Simulation summary

transition-state theory on ωB97M-V//r2SCAN+rVV10 run on amorphous SiO₂ surface with an OH density of 4.1 nm⁻², reaction Ru(tmm)(CO)3 → Ru(tmm)(CO)2* + CO (Ru(tmm)(CO)3 = tricarbonyl(trimethylenemethane)ruthenium) at a full inhibitor layer of 2,2,6,6-tetramethyl-3,5-heptanedione (enol) (bound by Hthd + OH* → C11H19O2* + H2O; 1.4 per nm²), 1.45 nm² cell, gas at 10 Pa (remark: not checked against measurements; an unconfirmed saddle; one patch of a glass that a learned potential made; the reference layer relaxed to a lower form; the separated products may be too high; the slab has a lower form; with estimated vibrations) finished: log10 of the net rate per site in s⁻¹ at 150 °C, ignoring competing reactions = -17.4, log10 of the net rate per site in s⁻¹ at 250 °C, ignoring competing reactions = -14.4, log10 of the net rate per site in s⁻¹ at 350 °C, ignoring competing reactions = -12.4